Calculated properties

monoclinic Cu2GeS3 [Cc] was studied in hybrid DFT (HSE06), where its magnetic moment equals 0.00 μB per atom.
Within RPBE, the (1 0 2) face of intermetallic InSn2Bi [Pmmn] is found to have a surface energy of 0.21 J/m².
A neutral missing aluminum atom in intermetallic MgPdAl [Amm2] (in the aluminum-rich limit) was studied in DFT (r2SCAN), where its formation energy equals 0.86 eV.
Within PET-MAD, by classical dynamics, the magnesium zirconium nitride MgZr2N3 [Pnma] (temperature: 1600) is found to have a mean linear thermal expansion from 300 K to 1600 K in dynamics under a universal potential of 9.3 10⁻⁶/K.